## the aqueous reaction H2O2 + Ti(NH2)3(NHTi(NH2)3) → Ti(NH2)4 + Ti(NH2)3(OOH), undissociated molecules at 1 mol/L in pure water, no explicit solvent
PBE0-D3(BJ)/SMD//B3LYP-D4 results
remark: checked against only a few measurements
Gibbs free energy change for the reaction at 25 °C: -30.5 kJ/mol

## the reaction 3 MoCl4(g) + 1/2 Si2Cl6(g) + 15/2 H2(g) → Mo3Si(s) + 15 HCl(g)
ωB97M-V with measured sublimation enthalpies and rev-vdW-DF2's formation energy of the solid results
remark: this method missed its lab check
ΔH_r at 298 K: -0.82 eV

## clean Ge(001)-2×1, strained by +1.5% in its plane, reaction Si2H6(g) → Si2H5* + H* (dissociative adsorption) at the two atoms of one dimer (bare Ge and bare Ge), 2.64 nm² cell
transition-state theory on RPBE//r²SCAN+rVV10 results
remark: r2SCAN+rVV10 missed its lab check on barriers
lg(r/s⁻¹) per free surface site, gas → TS, 1 Torr, 300 °C: -4.6
lg(r/s⁻¹) per free surface site, gas → TS, 1 Torr, 400 °C: -3.7
lg(r/s⁻¹) per free surface site, gas → TS, 1 Torr, 500 °C: -3.0

## gas-phase reaction GaF2Cl → GaF2 + Cl
a collision-limit estimate on CCSD(T)//PBE0-D3(BJ) results
remark: not checked against measurements
upper-bound log10 k(p→∞) at 200 °C, with k in s⁻¹: -27.8
upper-bound log10 k(p→∞) at 300 °C, with k in s⁻¹: -20.0
upper-bound log10 k(p→∞) at 400 °C, with k in s⁻¹: -14.6

## α-quartz SiO2 (space group P3_221, #154), Cu interstitial defect adjacent to a N atom occupying an O lattice site, charge +2, spin 1, about C1 symmetry, nucleus: Si with 3 O at 1.57 to 1.64 Å and 1 N at 1.77 Å, 1.77 Å from the atom with the most spin, mean of 2 alike
r²SCAN on HSE06 geometries results
∫(ρ↑ − ρ↓) dV over the atom's Voronoi cell: -0.005 electrons

## the reaction SiBr3I* → SiBr2I* + Br* on Si-terminated TiSi(210) (axes b < c < a)
optB88-vdW//rev-vdW-DF2 results
remark: the same calculation in rev-vdW-DF2 missed its lab check; it probably has a faster way to split; no saddle, as the path falls straight to the products; the top lies below the separated reactants or products
energy of the highest point on the proposed path relative to the adsorbed reactant: -0.06 eV
barrier along the proposed path, relative to the gas-phase reactant: -1.13 eV

## adsorbed CO2 on Ru(10-11)
rev-vdW-DF2 results
remark: this method missed its lab check
binding energy to the surface (negative if bound): -0.86 eV
formation energy taking H2O(g), CH4(g) and H2(g) as reference states: 1.13 eV

## IrAl (space group Pm-3m, #221), unsupported 1.06-nm-thick nanosheet with (110) faces, made, 5 atomic layers thick, top surface covered by an ordered fluorine overlayer at 7.9 atoms nm⁻², T = 300 K, current ∥ [001]
RPBE on rescaled r²SCAN geometries results
remark: not checked against measurements
ballistic conductance per unit width for a Fermi level shift of -0.2 eV: 9.93 G₀/nm
ballistic conductance per unit width for a Fermi level shift of -0.1 eV: 9.60 G₀/nm
ballistic conductance per unit width for a Fermi level shift of +0.1 eV: 8.61 G₀/nm
ballistic conductance per unit width for a Fermi level shift of +0.2 eV: 7.63 G₀/nm

## bare Cu(111), I atom (bonded to 3 Cu of the surface; one of 4 alike) of reacted GeI4 (split into GeI (on Cu) and 3 × I (on Cu)), coverage 1.14 per nm²
RPBE ΔSCF on r²SCAN+rVV10 geometries results
remark: its lab check passed, but had no case like this; other products may be lower
I 3d5/2 binding energy (referenced to the Fermi level, calibrated to one measured line): 619.41 eV

## the gas-phase reaction HfCpCl3 + C6H5OH → Hf(OC6H5)Cl3 + CpH, second reactant: a molecular model of a phenolic hydroxyl; surface modeled: an oxidised carbon mask, or a resist
ωB97X-D3(BJ) results
ΔS_rxn at 298 K and 1 bar: 19.5 J/(mol K)
change in zero-point energy on reaction: -6.4 kJ/mol

## gas-phase dissociation InH2Me⁻ → InHMe + H⁻
ωB97M-V//ωB97X-D3(BJ) results
remark: not checked against measurements
dissociation energy at 0 K: 2.67 eV

## an isolated pair of neutral K and Te atoms, lowest electronic state found, head-on collision, by centre-of-mass energy
scalar-relativistic PBE0 results
remark: not checked against measurements
closest-approach distance at 1000 eV: 0.603 Å
closest-approach distance at 3000 eV: 0.409 Å

## amorphous In-Zn oxide (In:Zn = 1:1), O atom (bonded to 2 In and 1 Zn at 1.87 to 2.13 Å), defect-free, quenched sample 4
HSE06 on r²SCAN geometries results
remark: such values missed their lab check; a learned potential made the glass
¹⁷O quadrupolar coupling constant C_Q: 3.33 MHz

## gas-phase dissociative electron attachment e⁻ + BiMe → Bi + CH3⁻
r²SCAN-D4//ωB97X-D3(BJ) results
remark: not checked against measurements
thermodynamic energy threshold E_thr at 0 K: 1.79 eV

## near-interface Si dangling bond backed by three C, SiO2 on 4H-SiC(1-100), 0.3 Å into the 4H-SiC from interface 1
HSE06 results
remark: one site in one model
net spin polarization N↑ − N↓ in charge state +1: 0.00 Bohr magnetons
shortest bond distance from the Si atom, to a neighbouring C, charge state +1: 1.799 Å
intrinsic atomic orbital charge, Si atom, q = +1: 1.21 e

## homogeneous gas reaction in which Ir(CH2CHCH2)(CO)3 and BH3 swap ligands to yield IrH(CO)3 and BH2CH2CHCH2
r²SCAN-D4//ωB97X-D3(BJ) results
remark: not checked against measurements
enthalpy change of the reaction at 298 K: -7.9 kJ/mol

## gaseous Co(SiCl3)(CO)3⁻, doublet, anion of: tricarbonyl(trichlorosilyl)cobalt
ωB97X-D3(BJ) results
Hirshfeld atomic charge of Co: -0.16 e
Hirshfeld charge on the trichlorosilyl ligand: -0.45 e
Hirshfeld charge per carbonyl ligand: -0.13 e
Hirshfeld spin population on the Co atom: 0.80
Hirshfeld spin population on the trichlorosilyl ligand: 0.03
Hirshfeld-integrated spin density on each CO fragment: 0.06

## AlN (space group P63mc), inversion domain boundary of the type IDB* on (10-10), with 2×10²⁰ free electrons per cm³
LDA on r²SCAN geometries results
remark: not checked against measurements
fault energy per unit area: 263 mJ/m²

## R3m InGaZnO4 with 11.1% of the Ga atoms replaced by Sn (1.4×10²¹ cm⁻³), crystal with separate Ga and Zn layers, neutral dopants in a periodic supercell, undoped r2SCAN lattice parameters, without SOC
r2SCAN results
remark: the same calculation in HSE06 missed its lab check
theoretical doping-induced band gap change between the host-like band edges: -0.147 eV

## Au3In (space group Pmmn), r2SCAN structure, axes a < c < b
r²SCAN + spin-orbit coupling results
specific Sharvin conductance, (111) plane: 0.772 ×10¹⁵ S/m²

## BN (space group F-43m), Ta on B's site, charge +2, no free-carrier scattering, 1e20 defects/cm³
HSE06 (partly with r²SCAN force constants) + T-matrix and Boltzmann transport results
remark: the same calculation in r2SCAN missed its lab check on dopants that give free carriers; from a small supercell, whose images affect the defect strongly
lattice thermal conductivity at room temperature with defect scattering from the mass difference only: 333 W/(m·K)

## gaseous Zr(OEt)2, name: diethoxozirconium
B2GP-PLYP-D3(BJ)//ωB97X-D3(BJ) results
remark: not checked against measurements; a ground state's spin is unsure; spin-contaminated; an electronic state is unsure
vertical EA: 0.22 eV

## gas-phase reaction Al(CH3CH(CH2)CH3)3 → Al(CH3CH(CH2)CH3)2(CH3CHCH2) + CH3
ωB97M(2)//PBE0-D3(BJ) results
remark: not checked against measurements
reaction enthalpy Δ_rH at T = 298 K: 330.7 kJ/mol

## WC (space group P-6m2, #187), neutral W vacancy, W chemical potential set to that of the pure element
r2SCAN results
remark: not checked against measurements
ΔE_f: 6.4 eV

## gas-phase dissociative ionization e⁻ + EtCHO → C2H5⁺ + HCO + 2 e⁻, parent molecule: propanal
ωB97M-V//ωB97X-D3(BJ) results
thermodynamic energy threshold E_thr at 0 K: 11.54 eV

## AlCl3 adsorbed on Al/Sc-terminated Al3Sc(111)
detailed balance with unit sticking on r²SCAN+rVV10//rev-vdW-DF2 results
remark: the same calculation in rev-vdW-DF2 missed its lab check on binding energies
common logarithm of the desorption rate coefficient k_des in s⁻¹ at 200 °C: -3.1
common logarithm of the desorption rate coefficient k_des in s⁻¹ at 300 °C: 0.1
common logarithm of the desorption rate coefficient k_des in s⁻¹ at 400 °C: 2.4

## (Sc, Ta) co-doped rutile TiO2 with 1 Sc and 1 Ta on Ti sites in 8 formula units, most stable of the configurations tested, unstressed, monoclinic Cm, axes as in ideal rutile with a ≤ b
LDA results
remark: the same calculation in PBEsol on the r2SCAN+rVV10 structure missed its lab check; functionals give different space groups
electronic dielectric constant along a: 6.73
ε_∞ along b: 6.73
ε^∞_cc: 7.75

## amorphous In-Ga-O with In:Ga = 1:5, Ga atom (neighbours O at 1.80, 1.83, 1.85 and 1.86 Å; nearest metal Ga at 2.80 Å; 2.16 Å from the defect) at an O vacancy (charge +2; the missing O was bonded to 4 Ga; nearest metals Ga at 2.2 Å, Ga at 2.2 Å, Ga at 2.5 Å, Ga at 2.7 Å and Ga at 3.5 Å)
r2SCAN results
remark: such values missed their lab check; a learned potential made the glass
⁷¹Ga quadrupolar coupling constant C_Q: -16.8 MHz
quadrupolar asymmetry parameter η_Q: 0.54

## bare Mo(110) surface, reaction Mo(cht)(CO)3 → Mo(cht)(CO)2* + CO* (Mo(cht)(CO)3 = tricarbonyl(cycloheptatriene)molybdenum) at a full inhibitor layer of acetylacetone (enol) (bound by Hacac → C5H7O2* + ½ H2; 3.3 per nm²), less one molecule per cell,, 10 Pa gas pressure, 1.54 nm² cell
transition-state theory on optB88-vdW//r²SCAN+rVV10 results
remark: not checked against measurements; a higher saddle may lie on the way; a spectator ligand has slipped on or left its metal; no saddle was found; the product can fall back, so it assumes a further step that takes 1 s; the products lie above the transition state; with estimated vibrations
log10 of the site-normalized net reaction rate in s⁻¹ at 150 °C, with competing channels neglected: -5.0
log10 of the site-normalized net reaction rate in s⁻¹ at 250 °C, with competing channels neglected: -7.2
log10 of the site-normalized net reaction rate in s⁻¹ at 350 °C, with competing channels neglected: -8.7

## gaseous HCNH⁺, singlet, cation of: iminomethyl radical
ωB97X-D3(BJ) results
q_Hirshfeld(CH group): 0.62 e
q_Hirshfeld(NH group): 0.38 e

## an extra Ru atom in amorphous Ti37Al27C36, relaxed from the largest voids, mean over sites
r2SCAN results
remark: a learned potential made the glass
magnetic moment of Ru at the saddle point of the lowest-barrier hop: 0.0 Bohr magnetons
shortest interatomic distance to Ru at the saddle point of the minimum-barrier jump: 2.32 Å

## amorphous In-Ga-Zn-O (In:Ga:Zn = 1:3:2), O atom (bonded to 1 In, 1 Ga and 1 Zn; 3.36 Å from the defect) at an O vacancy (charge +2; the missing O was bonded to 2 In and 1 Ga; nearest metals Ga at 2.0 Å, Ga at 2.4 Å, In at 2.4 Å, In at 3.0 Å and Ga at 3.0 Å)
HSE06 on r²SCAN geometries results
remark: such values missed their lab check; a learned potential made the glass; includes a lasting rearrangement of the glass
¹⁷O quadrupolar coupling constant C_Q: 5.89 MHz